- palladium platinum scandium oxide PdPt3Sc4O14 (space group R-3m), neutral oxygen-site vacancy: r²SCAN change of the net moment by a vacancy 0.00 μB
- fct CoPt, neutral platinum-site vacancy: r²SCAN change of the net moment by a vacancy 0.13 μB
- strontium cerium oxide SrCe2O4 (space group Fd-3m), neutral strontium-site vacancy: r²SCAN change of the net moment by a vacancy -2 μB
- TlGaTe2 (space group I4/mcm), neutral Ga vacancy: r2SCAN+rVV10 change of the net moment by a vacancy 0.00 μB
- Li2Sr2AgAsTe2 (space group P63/mmc), neutral Te vacancy: r2SCAN+rVV10 change of the net moment by a vacancy 0.00 μB
- palladseite (Pd17Se15), neutral selenium-site vacancy: r²SCAN change of the net moment by a vacancy 0.00 μB
- sodium hafnium molybdenum oxide Na2HfMoO6 (space group P21/c), neutral oxygen-site vacancy: r²SCAN change of the net moment by a vacancy 0.00 μB
- strontium iridium beryllium boride SrIr2BeB (space group P4/mmm), neutral strontium-site vacancy: r²SCAN change of the net moment by a vacancy 0.00 μB
- platinum germanide Pt11Ge6 (space group P-4m2), neutral platinum-site vacancy: r²SCAN change of the net moment by a vacancy 0.00 μB
- Zr4CN3 (space group R-3m), neutral N vacancy: r²SCAN change of the net moment by a vacancy 0.00 μB
- CaSnS2 (space group R-3m), neutral S vacancy: HSE06+D3 change of the net moment by a vacancy 0.00 μB
- barium lead telluride BaPbTe2 (space group R-3m), neutral tellurium-site vacancy: r2SCAN+rVV10 change of the net moment by a vacancy 0.00 μB